Simulation summary

1. t-O2Zr, Nb dopant on a Zr site (Nb_Zr), with the pure elements as reservoirs: HSE06 (remark: a hybrid suits this metal reservoir poorly; not checked against measurements) ΔHf (EF = E_VBM + Eg/2) 1.98 eV, lowest-formation-energy charge state at midgap 1 e, defect formation energy at the valence band maximum (q = +1) -0.89 eV, defect formation energy at the valence band maximum (q = 0) 3.25 eV, defect formation energy at the valence band maximum (q = -1) 7.90 eV
2. sinoite (N2OSi2), Se dopant on a N site (Se_N), with the pure elements as reservoirs: r2SCAN with HSE06 band edges (remark: not converged with the cell's size; not checked against measurements) ΔHf (EF = E_VBM + Eg/2) 4.98 eV, lowest-formation-energy charge state at midgap 1 e
3. AlAs, F interstitial defect (F_i), with the pure elements as reservoirs: rev-vdW-DF2 with HSE06 band edges (remark: a lower state may be missing; not checked against measurements) ΔHf (EF = E_VBM + Eg/2) -2.92 eV, lowest-formation-energy charge state at midgap -1 e
4. c-In2O3, Pd interstitial defect (Pd_i), with the pure elements as reservoirs: rev-vdW-DF2 with HSE06 band edges (remark: a lower state may be missing; not checked against measurements) ΔHf (EF = E_VBM + Eg/2) 2.18 eV, lowest-formation-energy charge state at midgap 2 e
5. hexagonal BN, Li dopant on a B site (Li_B), with the pure elements as reservoirs: HSE06 (remark: not checked against measurements) ΔHf (EF = E_VBM + Eg/2) 6.69 eV, lowest-formation-energy charge state at midgap -1 e, defect formation energy at the valence band maximum (q = 0) 6.96 eV, defect formation energy at the valence band maximum (q = -1) 9.45 eV, defect formation energy at the valence band maximum (q = -2) 12.60 eV
6. As2Se3 in C2/m, interstitial Cr, with the pure elements as reservoirs: rev-vdW-DF2 with HSE06 band edges (remark: a lower state may be missing; not checked against measurements) ΔHf (EF = E_VBM + Eg/2) 0.38 eV, lowest-formation-energy charge state at midgap 2 e
7. bixbyite O3Y2, Se dopant on an O site (Se_O), with the pure elements as reservoirs: rev-vdW-DF2 with HSE06 band edges (remark: not checked against measurements) ΔHf (EF = E_VBM + Eg/2) 5.13 eV, lowest-formation-energy charge state at midgap 0.00 e
8. cristobalite-like GeSe2 in I-42d, interstitial Cl, with the pure elements as reservoirs: HSE06 (remark: a lower state may be missing; not checked against measurements) ΔHf (EF = E_VBM + Eg/2) 1.26 eV, lowest-formation-energy charge state at midgap 1 e, defect formation energy at the valence band maximum (q = +1) 0.03 eV, defect formation energy at the valence band maximum (q = -1) 2.96 eV